Relaxed structures from a DFT study of BN (P63mc); wurtzite structure, in shear on (0001) along [1-100]

They can include metastable forms, forms that only their symmetry keeps from distorting, and reference structures, such as a clean host or a free molecule. Many lattices were held, and may come from another functional.

The crystal (BN), relaxed in r2SCAN with its shear strain held at 1.4% and its other strains free:
{"group": "Cm", "cell": {"a": 4.406, "b": 2.544, "c": 4.209, "beta": 90.8}, "sites": [["B", "2a", 0.1666, 0.5, 0.4988], ["B", "2a", 0.3332, 0, 0.9988], ["N", "2a", 0.1668, 0.5, 0.1242], ["N", "2a", 0.3334, 0, 0.6242]]}

The crystal (BN), relaxed in r2SCAN with its shear strain held at 3.5% and its other strains free:
{"group": "Cm", "cell": {"a": 4.405, "b": 2.545, "c": 4.213, "beta": 92.0}, "sites": [["B", "2a", 0.1663, 0.5, 0.4988], ["B", "2a", 0.3331, 0, 0.9988], ["N", "2a", 0.1673, 0.5, 0.1242], ["N", "2a", 0.3333, 0, 0.6242]]}

The crystal (BN), relaxed in r2SCAN with its shear strain held at 7% and its other strains free:
{"group": "Cm", "cell": {"a": 4.4, "b": 2.547, "c": 4.224, "beta": 94.0}, "sites": [["B", "2a", 0.1659, 0.5, 0.4987], ["B", "2a", 0.3328, 0, 0.9987], ["N", "2a", 0.1684, 0.5, 0.1243], ["N", "2a", 0.3328, 0, 0.6243]]}

The crystal (BN), relaxed in r2SCAN with its shear strain held at 10.5% and its other strains free:
{"group": "Cm", "cell": {"a": 4.393, "b": 2.55, "c": 4.243, "beta": 95.98}, "sites": [["B", "2a", 0.1655, 0.5, 0.4985], ["B", "2a", 0.3327, 0, 0.9987], ["N", "2a", 0.1701, 0.5, 0.1244], ["N", "2a", 0.3318, 0, 0.6244]]}

The crystal (BN), relaxed in r2SCAN with its shear strain held at 14% and its other strains free:
{"group": "Cm", "cell": {"a": 4.386, "b": 2.553, "c": 4.27, "beta": 97.93}, "sites": [["B", "2a", 0.165, 0.5, 0.4982], ["B", "2a", 0.3326, 0, 0.9987], ["N", "2a", 0.1723, 0.5, 0.1247], ["N", "2a", 0.3301, 0, 0.6244]]}

The crystal (BN), relaxed in r2SCAN with its shear strain held at 17.5% and its other strains free:
{"group": "Cm", "cell": {"a": 4.376, "b": 2.558, "c": 4.304, "beta": 99.85}, "sites": [["B", "2a", 0.1645, 0.5, 0.4978], ["B", "2a", 0.3325, 0, 0.9989], ["N", "2a", 0.175, 0.5, 0.1247], ["N", "2a", 0.3279, 0, 0.6246]]}

The crystal (BN), relaxed in r2SCAN with its shear strain held at 21% and its other strains free:
{"group": "Cm", "cell": {"a": 4.366, "b": 2.562, "c": 4.345, "beta": 101.74}, "sites": [["B", "2a", 0.164, 0.5, 0.4976], ["B", "2a", 0.3326, 0, 0.9989], ["N", "2a", 0.1784, 0.5, 0.1251], ["N", "2a", 0.325, 0, 0.6244]]}

The crystal (BN), relaxed in r2SCAN with its shear strain held at 24.5% and its other strains free:
{"group": "Cm", "cell": {"a": 4.358, "b": 2.567, "c": 4.391, "beta": 103.58}, "sites": [["B", "2a", 0.1635, 0.5, 0.4973], ["B", "2a", 0.3327, 0, 0.9992], ["N", "2a", 0.1822, 0.5, 0.1251], ["N", "2a", 0.3216, 0, 0.6244]]}

The crystal (BN), relaxed in r2SCAN with its shear strain held at 28% and its other strains free:
{"group": "Cm", "cell": {"a": 4.354, "b": 2.569, "c": 4.446, "beta": 105.37}, "sites": [["B", "2a", 0.1629, 0.5, 0.4972], ["B", "2a", 0.3333, 0, 0.9997], ["N", "2a", 0.1865, 0.5, 0.1248], ["N", "2a", 0.3173, 0, 0.6243]]}

The crystal (BN), relaxed in r2SCAN with its shear strain held at 33.25% and its other strains free:
{"group": "Cm", "cell": {"a": 4.363, "b": 2.566, "c": 4.544, "beta": 107.94}, "sites": [["B", "2a", 0.162, 0.5, 0.498], ["B", "2a", 0.3349, 0, 0.0006], ["N", "2a", 0.1939, 0.5, 0.1229], ["N", "2a", 0.3092, 0, 0.6244]]}

The crystal (BN), relaxed in r2SCAN with its shear strain held at 31.5% and its other strains free:
{"group": "Cm", "cell": {"a": 4.36, "b": 2.567, "c": 4.511, "beta": 107.09}, "sites": [["B", "2a", 0.1625, 0.5, 0.4979], ["B", "2a", 0.3342, 0, 0.0004], ["N", "2a", 0.1912, 0.5, 0.1233], ["N", "2a", 0.3121, 0, 0.6245]]}

The crystal (BN), relaxed in r2SCAN with its shear strain held at 32.37% and its other strains free:
{"group": "Cm", "cell": {"a": 4.363, "b": 2.566, "c": 4.529, "beta": 107.51}, "sites": [["B", "2a", 0.1623, 0.5, 0.4981], ["B", "2a", 0.3346, 0, 0.0006], ["N", "2a", 0.1925, 0.5, 0.1228], ["N", "2a", 0.3106, 0, 0.6244]]}

The crystal (BN), relaxed in PBEsol with its shear strain held at 1.4% and its other strains free:
{"group": "Cm", "cell": {"a": 4.402, "b": 2.542, "c": 4.205, "beta": 90.8}, "sites": [["B", "2a", 0.1665, 0.5, 0.4987], ["B", "2a", 0.3331, 0, 0.9987], ["N", "2a", 0.1669, 0.5, 0.1243], ["N", "2a", 0.3335, 0, 0.6243]]}

The crystal (BN), relaxed in PBEsol with its shear strain held at 3.5% and its other strains free:
{"group": "Cm", "cell": {"a": 4.4, "b": 2.542, "c": 4.208, "beta": 92.0}, "sites": [["B", "2a", 0.1661, 0.5, 0.4987], ["B", "2a", 0.3329, 0, 0.9987], ["N", "2a", 0.1674, 0.5, 0.1243], ["N", "2a", 0.3335, 0, 0.6243]]}

The crystal (BN), relaxed in PBEsol with its shear strain held at 7% and its other strains free:
{"group": "Cm", "cell": {"a": 4.396, "b": 2.544, "c": 4.219, "beta": 94.0}, "sites": [["B", "2a", 0.1656, 0.5, 0.4986], ["B", "2a", 0.3326, 0, 0.9986], ["N", "2a", 0.1687, 0.5, 0.1244], ["N", "2a", 0.3331, 0, 0.6244]]}

The crystal (BN), relaxed in PBEsol with its shear strain held at 10.5% and its other strains free:
{"group": "Cm", "cell": {"a": 4.388, "b": 2.547, "c": 4.237, "beta": 95.98}, "sites": [["B", "2a", 0.1649, 0.5, 0.4984], ["B", "2a", 0.3323, 0, 0.9985], ["N", "2a", 0.1706, 0.5, 0.1247], ["N", "2a", 0.3323, 0, 0.6245]]}

The crystal (BN), relaxed in PBEsol with its shear strain held at 14% and its other strains free:
{"group": "Cm", "cell": {"a": 4.378, "b": 2.552, "c": 4.262, "beta": 97.94}, "sites": [["B", "2a", 0.1641, 0.5, 0.4979], ["B", "2a", 0.3321, 0, 0.9985], ["N", "2a", 0.173, 0.5, 0.1248], ["N", "2a", 0.3308, 0, 0.6247]]}

The crystal (BN), relaxed in PBEsol with its shear strain held at 17.5% and its other strains free:
{"group": "Cm", "cell": {"a": 4.368, "b": 2.556, "c": 4.294, "beta": 99.87}, "sites": [["B", "2a", 0.1632, 0.5, 0.4976], ["B", "2a", 0.3321, 0, 0.9985], ["N", "2a", 0.176, 0.5, 0.1253], ["N", "2a", 0.3287, 0, 0.6247]]}

The crystal (BN), relaxed in PBEsol with its shear strain held at 21% and its other strains free:
{"group": "Cm", "cell": {"a": 4.357, "b": 2.561, "c": 4.332, "beta": 101.76}, "sites": [["B", "2a", 0.1622, 0.5, 0.4971], ["B", "2a", 0.3321, 0, 0.9986], ["N", "2a", 0.1796, 0.5, 0.1256], ["N", "2a", 0.3261, 0, 0.6247]]}

The crystal (BN), relaxed in PBEsol with its shear strain held at 24.5% and its other strains free:
{"group": "Cm", "cell": {"a": 4.346, "b": 2.566, "c": 4.376, "beta": 103.61}, "sites": [["B", "2a", 0.1611, 0.5, 0.4968], ["B", "2a", 0.3323, 0, 0.9986], ["N", "2a", 0.1837, 0.5, 0.126], ["N", "2a", 0.3228, 0, 0.6246]]}

The crystal (BN), relaxed in PBEsol with its shear strain held at 28% and its other strains free:
{"group": "Cm", "cell": {"a": 4.339, "b": 2.569, "c": 4.427, "beta": 105.42}, "sites": [["B", "2a", 0.1594, 0.5, 0.4965], ["B", "2a", 0.3331, 0, 0.999], ["N", "2a", 0.1885, 0.5, 0.1257], ["N", "2a", 0.3189, 0, 0.6247]]}

The crystal (BN), relaxed in PBEsol with its shear strain held at 30.63% and its other strains free:
{"group": "Cm", "cell": {"a": 4.336, "b": 2.568, "c": 4.473, "beta": 106.73}, "sites": [["B", "2a", 0.1572, 0.5, 0.4973], ["B", "2a", 0.3344, 0, 0.9995], ["N", "2a", 0.1929, 0.5, 0.1248], ["N", "2a", 0.3155, 0, 0.6244]]}

The crystal (BN), relaxed in PBEsol with its shear strain held at 29.75% and its other strains free:
{"group": "Cm", "cell": {"a": 4.325, "b": 2.567, "c": 4.472, "beta": 106.24}, "sites": [["B", "2a", 0.1545, 0.5, 0.4995], ["B", "2a", 0.3353, 0, 0.0001], ["N", "2a", 0.1927, 0.5, 0.1235], ["N", "2a", 0.3175, 0, 0.6229]]}

The crystal (BN), relaxed in RPBE with its shear strain held at 1.4% and its other strains free:
{"group": "Cm", "cell": {"a": 4.447, "b": 2.568, "c": 4.246, "beta": 90.8}, "sites": [["B", "2a", 0.1666, 0.5, 0.4989], ["B", "2a", 0.3332, 0, 0.9989], ["N", "2a", 0.1668, 0.5, 0.1241], ["N", "2a", 0.3334, 0, 0.6241]]}

The crystal (BN), relaxed in RPBE with its shear strain held at 3.5% and its other strains free:
{"group": "Cm", "cell": {"a": 4.446, "b": 2.568, "c": 4.249, "beta": 92.0}, "sites": [["B", "2a", 0.1663, 0.5, 0.4988], ["B", "2a", 0.333, 0, 0.9988], ["N", "2a", 0.1673, 0.5, 0.1242], ["N", "2a", 0.3334, 0, 0.6242]]}

The crystal (BN), relaxed in RPBE with its shear strain held at 7% and its other strains free:
{"group": "Cm", "cell": {"a": 4.441, "b": 2.57, "c": 4.261, "beta": 94.0}, "sites": [["B", "2a", 0.166, 0.5, 0.4987], ["B", "2a", 0.3327, 0, 0.9988], ["N", "2a", 0.1684, 0.5, 0.1243], ["N", "2a", 0.333, 0, 0.6243]]}

The crystal (BN), relaxed in RPBE with its shear strain held at 10.5% and its other strains free:
{"group": "Cm", "cell": {"a": 4.434, "b": 2.573, "c": 4.281, "beta": 95.98}, "sites": [["B", "2a", 0.1654, 0.5, 0.4984], ["B", "2a", 0.3326, 0, 0.9987], ["N", "2a", 0.1702, 0.5, 0.1244], ["N", "2a", 0.3318, 0, 0.6244]]}

The crystal (BN), relaxed in RPBE with its shear strain held at 14% and its other strains free:
{"group": "Cm", "cell": {"a": 4.424, "b": 2.577, "c": 4.307, "beta": 97.93}, "sites": [["B", "2a", 0.1648, 0.5, 0.4983], ["B", "2a", 0.3325, 0, 0.9986], ["N", "2a", 0.1724, 0.5, 0.1248], ["N", "2a", 0.3303, 0, 0.6243]]}

The crystal (BN), relaxed in RPBE with its shear strain held at 17.5% and its other strains free:
{"group": "Cm", "cell": {"a": 4.416, "b": 2.581, "c": 4.34, "beta": 99.86}, "sites": [["B", "2a", 0.1642, 0.5, 0.4979], ["B", "2a", 0.3324, 0, 0.9988], ["N", "2a", 0.1752, 0.5, 0.1249], ["N", "2a", 0.3281, 0, 0.6244]]}

The crystal (BN), relaxed in RPBE with its shear strain held at 21% and its other strains free:
{"group": "Cm", "cell": {"a": 4.406, "b": 2.586, "c": 4.381, "beta": 101.74}, "sites": [["B", "2a", 0.1636, 0.5, 0.4975], ["B", "2a", 0.3325, 0, 0.999], ["N", "2a", 0.1785, 0.5, 0.1251], ["N", "2a", 0.3254, 0, 0.6245]]}

The crystal (BN), relaxed in RPBE with its shear strain held at 24.5% and its other strains free:
{"group": "Cm", "cell": {"a": 4.397, "b": 2.59, "c": 4.428, "beta": 103.59}, "sites": [["B", "2a", 0.1629, 0.5, 0.497], ["B", "2a", 0.3328, 0, 0.9994], ["N", "2a", 0.1824, 0.5, 0.125], ["N", "2a", 0.322, 0, 0.6246]]}

The crystal (BN), relaxed in RPBE with its shear strain held at 31.5% and its other strains free:
{"group": "Cm", "cell": {"a": 4.392, "b": 2.593, "c": 4.543, "beta": 107.12}, "sites": [["B", "2a", 0.161, 0.5, 0.497], ["B", "2a", 0.3342, 0, 0.0003], ["N", "2a", 0.1919, 0.5, 0.1242], ["N", "2a", 0.313, 0, 0.6245]]}

The crystal (BN), relaxed in RPBE with its shear strain held at 29.75% and its other strains free:
{"group": "Cm", "cell": {"a": 4.392, "b": 2.592, "c": 4.512, "beta": 106.26}, "sites": [["B", "2a", 0.1615, 0.5, 0.497], ["B", "2a", 0.3337, 0, 0], ["N", "2a", 0.1893, 0.5, 0.1245], ["N", "2a", 0.3155, 0, 0.6245]]}

The crystal (BN), relaxed in RPBE with its shear strain held at 30.63% and its other strains free:
{"group": "Cm", "cell": {"a": 4.394, "b": 2.591, "c": 4.53, "beta": 106.68}, "sites": [["B", "2a", 0.1611, 0.5, 0.4975], ["B", "2a", 0.3341, 0, 0.0002], ["N", "2a", 0.1907, 0.5, 0.124], ["N", "2a", 0.3141, 0, 0.6244]]}

The crystal (BN), relaxed in RPBE with its shear strain held at 28.88% and its other strains free:
{"group": "Cm", "cell": {"a": 4.393, "b": 2.592, "c": 4.497, "beta": 105.82}, "sites": [["B", "2a", 0.1618, 0.5, 0.497], ["B", "2a", 0.3335, 0, 0.9999], ["N", "2a", 0.1881, 0.5, 0.1247], ["N", "2a", 0.3167, 0, 0.6245]]}

The crystal (BN), relaxed in RPBE with its shear strain held at 29.32% and its other strains free:
{"group": "Cm", "cell": {"a": 4.394, "b": 2.592, "c": 4.506, "beta": 106.03}, "sites": [["B", "2a", 0.1616, 0.5, 0.4973], ["B", "2a", 0.3337, 0, 0], ["N", "2a", 0.1887, 0.5, 0.1243], ["N", "2a", 0.316, 0, 0.6244]]}

The crystal (BN), relaxed in RPBE with its shear strain held at 28% and its other strains free:
{"group": "Cm", "cell": {"a": 4.39, "b": 2.591, "c": 4.489, "beta": 105.35}, "sites": [["B", "2a", 0.1608, 0.5, 0.4978], ["B", "2a", 0.3336, 0, 0], ["N", "2a", 0.1872, 0.5, 0.1242], ["N", "2a", 0.3184, 0, 0.6239]]}
